Simulation summary

[DFT (r2SCAN)] GaN:Mg (P63mc, [Mg] = 1.2×10²¹ cm⁻³, 2.78% of Ga sites), neutral dopants in a periodic supercell, undoped r2SCAN lattice parameters, without SOC (remark: the same calculation in HSE06 missed its lab check): energy upshift ΔE of the fundamental absorption edge = 0.293 eV, hole optical mass = 1.62 m0, unscreened free-carrier plasma energy = 1.02 eV
[HSE06 on r²SCAN geometries] heavily doped InP (F-43m) with 3.7% substitution of In by Mg ([Mg] = 7.3×10²⁰ cm⁻³), without spin-orbit coupling, r2SCAN+rVV10 cell size and shape kept as before doping, periodically spaced neutral dopants (remark: this method missed its lab check): shift of the absorption onset to higher energy on adding as many holes to the rigid bands of the undoped host = 0.382 eV, optical effective mass of the undoped host at the same hole concentration in the rigid-band approximation = 0.500 m0, unscreened plasma frequency ħω_p (rigid-band model of the undoped host, same hole density) = 1.42 eV
[HSE06 on r²SCAN geometries] GaN in the P63mc structure containing 9.2×10²⁰ silicon impurities per cubic centimeter on 2.08% of the gallium lattice positions, neutral dopants in a periodic supercell, undoped r2SCAN lattice parameters, without SOC (remark: this method missed its lab check): optical bandgap increase with E_F raised rigidly in the undoped host bands to give the same electron count = 1.324 eV, m*_opt (undoped host, rigid bands, same electron concentration) = 0.406 m0, unscreened plasma energy of the undoped host in the rigid-band approximation at the same electron concentration = 1.76 eV
[LAK on r²SCAN geometries] GaN (P63mc) with Se on 2.78% of the N sites (1.2×10²¹ cm⁻³), periodic array of neutral dopants, at the undoped r2SCAN lattice, no spin-orbit coupling (remark: the same calculation in HSE06 missed its lab check): optical bandgap increase with E_F raised rigidly in the undoped host bands to give the same electron count = 1.488 eV, m*_opt (undoped host, rigid bands, same electron concentration) = 0.460 m0, unscreened plasma energy of the undoped host in the rigid-band approximation at the same electron concentration = 1.91 eV
[HSE06 on r²SCAN geometries] ZnO (P63mc) with Ga on 6.25% of the Zn sites (2.6×10²¹ cm⁻³), periodic array of neutral dopants, at the undoped r2SCAN lattice, no spin-orbit coupling (remark: this method missed its lab check): optical bandgap increase with E_F raised rigidly in the undoped host bands to give the same electron count = 1.999 eV, m*_opt (undoped host, rigid bands, same electron concentration) = 0.550 m0, unscreened plasma energy of the undoped host in the rigid-band approximation at the same electron concentration = 2.57 eV
[HSE06 on r²SCAN geometries] heavily doped InAs (F-43m) with 3.7% substitution of In by Sn ([Sn] = 6.6×10²⁰ cm⁻³), without spin-orbit coupling, r2SCAN+rVV10 cell size and shape kept as before doping, periodically spaced neutral dopants (remark: this method missed its lab check): optical bandgap increase with E_F raised rigidly in the undoped host bands to give the same electron count = 1.514 eV, m*_opt (undoped host, rigid bands, same electron concentration) = 0.233 m0, unscreened plasma energy of the undoped host in the rigid-band approximation at the same electron concentration = 1.97 eV
[LAK on r²SCAN geometries] heavily doped InAs (F-43m) with 3.7% substitution of As by S ([S] = 6.6×10²⁰ cm⁻³), without spin-orbit coupling, r2SCAN+rVV10 cell size and shape kept as before doping, periodically spaced neutral dopants (remark: the same calculation in HSE06 missed its lab check): optical bandgap increase with E_F raised rigidly in the undoped host bands to give the same electron count = 1.333 eV, m*_opt (undoped host, rigid bands, same electron concentration) = 0.253 m0, unscreened plasma energy of the undoped host in the rigid-band approximation at the same electron concentration = 1.89 eV
[TASK on r²SCAN geometries] heavily doped InAs (F-43m) with 1.56% substitution of As by Si ([Si] = 2.8×10²⁰ cm⁻³), without spin-orbit coupling, r2SCAN+rVV10 cell size and shape kept as before doping, periodically spaced neutral dopants (remark: the same calculation in HSE06 missed its lab check): shift of the absorption onset to higher energy on adding as many holes to the rigid bands of the undoped host = 0.245 eV, optical effective mass of the undoped host at the same hole concentration in the rigid-band approximation = 0.451 m0, unscreened plasma frequency ħω_p (rigid-band model of the undoped host, same hole density) = 0.922 eV